Computed values

[optB88-vdW//rev-vdW-DF2] Al(Me-amd) adsorbed on Al-terminated θ-CuAl2(001), Me-amd: N,N'-dimethylacetamidinate (remark: the same calculation in rev-vdW-DF2 missed its lab check): formation energy relative to Al(s), CH4(g), NH3(g) and H2(g) = 2.43 eV
[rev-vdW-DF2] elementary step N(CH3)2* + * → CH3NCH2* + H* on Ir(111): carbon-hydrogen distance in the activated complex (bond being broken) = 1.40 Å, magnitude of the imaginary vibrational wavenumber at the saddle point, slab kept rigid = 632 cm-1, net atomic Bader charges summed over the adsorbate in the transition state = -0.13 e, zero-point energy contribution to the forward activation barrier = -0.11 eV
[ωB97M-V//ωB97X-D3(BJ)] the gas-phase ligand exchange VOCl3 + BH3 → VH(O)Cl2 + BH2Cl (remark: not checked against measurements): ΔH_TS (298 K, singlet, step 1 of 2, vs. separated reactants) = -9.3 kJ mol⁻¹
[B2GP-PLYP-D3(BJ)//ωB97X-D3(BJ)] the gas-phase dissociative electron attachment e⁻ + MgHCl → MgH + Cl⁻ (remark: not checked against measurements): thermodynamic threshold (T = 0 K) = 1.32 eV
[DFT-r2SCAN] tetragonal polymorph of HfO2 (P42/nmc), coherent with the (001) plane of the polar phase at -1% biaxial strain, in its own most stable orientation (remark: the same calculation in r2SCAN+rVV10 missed its lab check): direction-averaged clamped-strain static permittivity = 77.9, clamped static out-of-plane κ for a fourfold axis lying in the film plane = 120.2, minimum principal static dielectric constant (clamped, constant strain) = 16.6, intermediate principal value of the clamped static dielectric tensor = 96.8, highest principal static relative permittivity at constant strain = 120.2
[scalar-relativistic ωB97M-V] an isolated pair of neutral Li and Hf atoms, lowest electronic state found, classical scattering by the repulsive part of the potential, by centre-of-mass energy (remark: not checked against measurements): σ_m at 100 eV = 2.13 Å², σ_m at 300 eV = 1.13 Å², σ_m at 1000 eV = 0.507 Å², σ_m at 3000 eV = 0.215 Å²
[DFT-r2SCAN] amorphous In-Ga oxide (In:Ga = 1:2), O atom (bonded to 2 Ga; 1.88 Å from the defect) at interstitial H (charge +1; as a hydroxyl; nearest metals Ga at 2.4 Å, In at 2.5 Å, Ga at 2.6 Å, In at 2.7 Å and Ga at 2.8 Å) (remark: such values missed their lab check; a learned potential made the glass): C_Q (e²qQ/h) of ¹⁷O = -4.61 MHz, EFG asymmetry parameter η = 0.75
[r²SCAN on r²SCAN+rVV10 geometries] clean Si-Co-Si trilayer-terminated CoSi2(111), Ta atom (in Cl3Ta; bonded to 3 Cl, and to 4 Si and 3 Co of the surface) of reacted TaCl5 (split into Cl3Ta (on Co and Si), Cl (on Si) and Cl (on Co and Si)), surface concentration Γ = 0.91 nm⁻² (remark: other products may be lower): Q_Bader of Ta (ground state) = 1.59 e, final-state partial charge on Ta from Bader analysis, including the charge of the core hole = 0.97 e, screening electrons gained by the adsorbate with the core hole (Bader count, which overstates charge transfer) = 1.49
[scalar-relativistic r²SCAN] an isolated pair of neutral Hf and W atoms, lowest electronic state found, classical scattering by the repulsive part of the potential, by centre-of-mass energy (remark: not checked against measurements): σ_m at 100 eV = 4.93 Å², σ_m at 300 eV = 3.39 Å², σ_m at 1000 eV = 2.08 Å², σ_m at 3000 eV = 1.25 Å²
[a collision-limit estimate on ωB97M-V//PBE0-D3(BJ) with Lindemann falloff] gas-phase reaction Al(CH3CH(CH2)CH3)2(dmap) → Al(CH3CH(CH2)CH3)2 + dmap, dmap: 1-dimethylamino-2-propoxide (remark: not checked against measurements): upper bound on the rate constant as log10(k/s⁻¹), 300 °C, 100 Pa N2 = -31.5
[LDA + Landauer transport] the bcc Mo(110) / 15 atomic planes of O-terminated monoclinic MoO2(010) / bcc Mo(110) junction, listed from the bottom up, matched at 12:3:12 surface cells, strained by up to 2.8%, each crystal's close-packed rows turned from the last one's by 12° then 12° (remark: the same calculation in r2SCAN missed its lab check on sharp joins of pure metals; an idealized interface; a layer is distorted or partly rebuilt; its magnetic state is unsure): RA_↑ = 8.80 fΩ m², spin-down specific resistance = 8.80 fΩ m²
[LAK on r²SCAN geometries] In-Ga-Zn oxide (amorphous, 1:3:6 metal atomic ratio), O atom (neighbours Ga at 1.88 Å (which has 3 O), Zn at 2.00 Å (4 O), Zn at 2.07 Å (5 O), Zn at 2.16 Å (4 O); 3.02 Å from the defect) at an O vacancy (charge +1; the missing O was bonded to 2 Ga and 1 Zn; nearest metals Ga at 1.7 Å, Ga at 1.8 Å, Zn at 2.6 Å, Zn at 3.2 Å and Ga at 3.3 Å) (remark: a learned potential made the glass; this form is never the stable one in HSE06): atomic s spin population ρ_s in the PAW sphere = 0.003 electrons, l = 1 projected spin population in the atom's PAW augmentation sphere = 0.061 electrons
[RPBE//rev-vdW-DF2] reaction Mo((CH3)3CN)2(HN(CH3)2)(NH2)* → Mo((CH3)3CN)2(NH2)* + HN(CH3)2* on Mo/N-terminated β-Mo2N(001) (remark: the program warned about an electronic state; the barrier may be too low, as DFT didn't follow the whole path): activation barrier relative to the adsorbed reactant = 0.44 eV
[rev-vdW-DF2] 4H-SiC(0001), with one OH on each top Si atom, band of the bend of OH bonded to Si (2 modes per cell) at the reacting site after the step O-H* + SiMe3(NMe2) → O-SiMe3* + HNMe2, 1.0 nm² cell (remark: not checked against measurements; an idealized termination; the product may have lower forms): I_IR per cell (E ⊥ surface) = 23 km/mol
[r²SCAN-D4//ωB97X-D3(BJ)] gas-phase DEA channel AsH2(NH2) + e⁻ → AsH2 + NH2⁻ (remark: not checked against measurements): thermodynamic threshold (T = 0 K) = 1.97 eV
[ωB97M-V/SMD//B3LYP-D4 with no outer waters] [Ge(HO2)3(OH)3]²⁻ in aqueous solution, octahedral, singlet, ligand bound by 3 O, protonated at O ×3; ligand, in any protonation state: peroxide: lowest Wiberg bond order from Ge to the ligand's O = 0.47, highest Wiberg bond order from Ge to the ligand's O = 0.53, lowest Ge–OH Wiberg bond index = 0.56, WBI_max(Ge–OH) = 0.60